Calculated properties

When the band of the bend of OH bonded to Hf (mixed with the torsion of OH bonded to Si; Hf-O stretch of OH bonded to Hf; one mode per cell) at the reacting site after the step Hf-O-H* + HfCl4 → Hf-O-HfCl3* + HCl (earlier: HfCl4 binds at O-H and loses Cl as HCl, then H2O replaces the grafted group's Cl with OH, releasing HCl (three times)) on (101) surface of α-cristobalite SiO2 with 4.9 Q³ silanols/nm² (simulation cell of 1.6 nm²) is calculated with rev-vdW-DF2 (remark: such values missed their lab check in r2SCAN+rVV10; the product may have lower forms), the harmonic wavenumber is 469 cm-1.
We ran RPBE//rev-vdW-DF2 on Ru(dmbd)(CO)3 adsorbed on Ru(0001) precovered with 10.1 H per nm² (1.59 nm² cell, dmbd: 2,3-dimethylbutadiene) (remark: the same calculation in rev-vdW-DF2 missed its lab check on clean surfaces; the search may have missed a lower arrangement of the layer) and found that its adsorption energy (negative if bound) is -0.27 eV.
When the reaction O-H* + HfCl4 → O-HfCl3* + HCl at a full inhibitor layer of pyrrole (bound by pyrrole + OH* → C4H4N* + H2O; 3.3 per nm²) on amorphous HfO2 surface bearing 6.7 OH groups per nm² (supercell area of 1.19 nm²) is calculated with optB88-vdW//r2SCAN+rVV10 (remark: not checked against measurements; one patch of a glass that a learned potential made), the reaction energy (from the separated reactants to the separated products) is -0.27 eV.
We ran rev-vdW-DF2 on MoF6(ads) on Si-precovered Mo(110) with an Si areal density of 10.7 × 10^14 cm⁻² (A = 1.12 nm²) (remark: the surface itself rearranges) and found that its shortest bond from adsorbate F to surface Si is 1.68 Å and its longest Mo-F bond length within the adsorbate is 2.31 Å.
We ran r2SCAN on an O atom (bonded to 1 Ga and 2 Zn; 3.76 Å from the defect) at an O vacancy (charge 0; the missing O was bonded to 1 Ga and 2 Zn; nearest metals Ga at 1.4 Å, Zn at 1.6 Å, Zn at 2.2 Å, Ga at 3.1 Å and Ga at 3.5 Å) in amorphous gallium-zinc oxide (1:1 Ga:Zn) (remark: not checked against measurements; a learned potential made the glass; with the core hole its sign may differ) and found that its initial-state O 1s binding-energy shift (relative to its element's mean in the defect-free film) is -0.43 eV and its initial-state O 1s binding-energy shift (relative to the same atom without the defect) is -0.10 eV.
We ran HSE06 on the Au-N pair (Au_Si–N_Si) in diamond cubic silicon (charge 0, spin 1, about C3v symmetry, nucleus: Si with 4 Si at 2.34 to 2.36 Å, 3.84 Å from the atom with the most spin, mean of 6 alike) (remark: the ground state is unsure; the isotropic part lacks core polarization) and found that its isotropic ²⁹Si hyperfine coupling a is -8.07 MHz and its axial ²⁹Si hyperfine coupling b (A∥ = a + 2b) is -2.12 MHz.
When an In atom (bonded to 5 O; 3.67 Å from the defect) at interstitial H (charge -1; as H on metal; nearest metals Zn at 1.5 Å, In at 2.0 Å, In at 3.3 Å, Zn at 3.6 Å and In at 3.7 Å) in amorphous In-Ga-Zn oxide (In:Ga:Zn = 1:1:2) is calculated with r2SCAN (remark: such values missed their lab check, which had only other elements; a learned potential made the glass; usually not the lowest form at this charge; includes a lasting rearrangement of the glass), the quadrupole coupling C_Q of ¹¹⁵In is -127 MHz and the field-gradient asymmetry η is 0.42.
We ran rev-vdW-DF2 on the reaction CH3C(C)(CH3)NH2* → CH3C(CH3)NH2* + C* on Rh(111) (remark: not checked against measurements) and found that its reaction energy (each species adsorbed separately) is 0.31 eV.
When H interstitial migration in cubic diamond (carbon) (path: the lowest for long-range travel, charge -1) is calculated with HSE06 (remark: the same calculation in r2SCAN missed its lab check), the lowest principal value of the saddle's elastic dipole less the ground state's orientation average (positive if it expands the crystal) is -17.4 eV, the middle principal value of the saddle's elastic dipole less the ground state's orientation average (positive if it expands the crystal) is -6.4 eV and the highest principal value of the saddle's elastic dipole less the ground state's orientation average (positive if it expands the crystal) is 19.1 eV.
When free-standing monolayer MoS2 (2H) under 2% biaxial compression is calculated with rev-vdW-DF2 (remark: such values missed their lab check), the valence band maximum relative to the vacuum level is -6.07 eV.
When the recoil ejection of O from the surface of rearranged form of bare β-Ga2O3(010) (outermost O atom with 2 O-Ga bonds to the surface, 8.276 eV recoil along the outward surface normal, 1.37 nm² cell, 0 K, single trajectory) is calculated with r2SCAN molecular dynamics, the kinetic energy of the O along the normal (at 73.04 fs) is 0.43 eV.
When the gas-phase oxidative addition WCp2 + H2 → WH2Cp2 is calculated with ωB97M-V//ωB97X-D3(BJ) (remark: this method missed its lab check on activation energies; spin-contaminated; strong spin-orbit coupling is left out), the activation enthalpy at 298 K (from separated reactants, singlet path) is 41.2 kJ/mol.
When an O atom (bonded to 2 In and 2 Zn; 2.45 Å from the defect) at an O vacancy holding two H (charge +2; as one H on metal and a hydroxyl; the missing O was bonded to 2 In and 1 Zn; nearest metals In at 2.1 Å, Zn at 2.1 Å, In at 2.2 Å, Ga at 2.9 Å and Zn at 3.4 Å) in a-InGaZnO4 model prepared by cooling at 3 K/ps is calculated with LAK on r2SCAN geometries (remark: such values missed their lab check; a learned potential made the glass), the quadrupole coupling C_Q of ¹⁷O is -3.90 MHz.
When orthorhombic Pca2_1 Hf0.5Zr0.5O2:Mg (3.12% of cation sites) with compensating vacancies on 1.56% and additional uncompensated vacancies on 3.12% of the O sites (fully relaxed, single Zr16Hf15MgO61 SQS) is calculated with LDA (remark: not checked against measurements), the Hill bulk modulus is 220 GPa and the Hill shear modulus is 102 GPa.
We ran rev-vdW-DF2 on TiI bound to the Si-terminated (210) face of TiSi (unit cell with b < c < a) and found that its shortest bond from adsorbate Ti to surface Si is 2.46 Å, its shortest bond from adsorbate Ti to surface Ti is 2.74 Å, its shortest bond from adsorbate I to surface Ti is 2.94 Å and its Ti-I bond length within the adsorbate is 2.72 Å.
We ran scalar-relativistic r2SCAN on the F + I system (two neutral atoms in free space) (lowest electronic state found, interaction energy divided by the bare nuclear Coulomb repulsion) (remark: not checked against measurements) and found that its screening function (1.1 Å apart) is 0.00695, its screening function (1.2 Å apart) is 0.00421, its screening function (1.3 Å apart) is 0.00236, its screening function (1.4 Å apart) is 0.00112, its screening function (1.5 Å apart) is 0.000306 and its screening function (1.6 Å apart) is -0.000223.
When single Co adatom on a free-standing pristine 1T-HfSe2 monolayer (initial adsorption site, periodic layer of 48 atoms per supercell) is calculated with HSE06+rVV10 on r2SCAN+rVV10 geometries (remark: the spin state depends on the k-mesh), the highest filled level relative to the vacuum (on the atom's side) is -5.01 eV and the lowest empty level relative to the vacuum (on the atom's side) is -4.69 eV.
We ran r2SCAN+rVV10 on a Ge atom (in GeH3; bonded to 3 H, and to Ge of the surface) of reacted GeH4 (split into GeH3 (on Ge) and H (on Ge)) on clean (100) surface of germanium with p(2×2) ordering of buckled dimers (θ = 0.78 nm⁻²) (remark: other products may be lower) and found that its shortest bond length Ge-H is 1.52 Å, its longest bond length Ge-H is 1.53 Å, its bond length Ge-Ge (to the surface) is 2.42 Å and its height above the adsorbate-free surface's top heavy atom is 1.9 Å.
When an ordered monolayer of the phosphonic acid C6H7O3P (R-PO(OH)2 → RPO3H* + H*, R = phenyl, H* on a surface anion) on bare α-Al2O3(0001) (3.41 molecules per nm², 2 per cell) is calculated with BEEF-vdW on rev-vdW-DF2 geometries (remark: this kind of calculation missed its lab check; such changes were mostly too negative; protons moved, so the layer isn't quite the equation's product; includes a rearrangement of the surface), the change in work function on coating (the step in the vacuum level, with no band bending) is -0.59 eV.
When rock-salt MgO with 1 Be for Mg in 16 formula units ((001) film clamped to the lattice of TiN, space group Cm, pseudocubic axes a ≤ b, single domain at 0 K and fixed strain) is calculated with PBEsol (remark: not checked against measurements; r2SCAN+rVV10 misses the rise in permittivity seen in real (Be,Mg)O films), the permittivity between fields of ±1 MV/cm (normal to the film) is 10.3, the polarization induced by 1 MV/cm (normal to the film, in the stiffer sense) is 0.82 μC/cm² and the energy density stored at 1 MV/cm (normal to the film, in the stiffer sense) is 0.41 J/cm³.
When one Fe atom on free-standing graphene with a six-atom hole (one ring) is calculated with rev-vdW-DF2 on r2SCAN+rVV10 geometries (remark: the same calculation in r2SCAN+rVV10 missed its lab check), the binding energy (at its deepest site, against the free atom, positive if bound) is 6.71 eV and the energy relative to an adatom on the pristine sheet (at its deepest site) is -6.17 eV.
We ran PBEsol ΔSCF on r2SCAN+rVV10 geometries on a C atom (bonded to 3 H and Al, and to Al of the surface) of intact adsorbed AlMe2Cl on pristine AlN(10-10) (θ = 1.08 nm⁻²) (remark: its lab check passed, but had no case like this; at best metastable, as a reacted form is lower) and found that its core-level C 1s binding energy (from the vacuum level of the adsorbate-free surface, calibrated to one measured line) is 289.35 eV.
When the dissociation of Mo(NH3)(CO)* into Mo(NH3)* and CO* on Mo/N-terminated β-Mo2N(001) is calculated with harmonic transition-state theory on r2SCAN+rVV10//rev-vdW-DF2 (remark: the same calculation in rev-vdW-DF2 missed its lab check on barriers), the log10 of the forward rate constant in s⁻¹ (200 °C) is 7.0, the log10 of the forward rate constant in s⁻¹ (300 °C) is 8.0, the log10 of the forward rate constant in s⁻¹ (400 °C) is 8.8 and the log10 of the backward rate constant in s⁻¹ (300 °C, per site at unit coverages) is 9.4.
When the etch step CH3Cl(g) → CH3 (on 3 Re) + Cl (on 3 Re) (CH3Cl breaking its C-Cl bond) on clean Re(0001) slab (cell area 1.05 nm²) is calculated with r2SCAN+rVV10 (remark: not checked against measurements), the adsorption energy before reaction (negative if bound) is -0.72 eV and the reaction energy (from the separated reactants to the product) is -3.11 eV.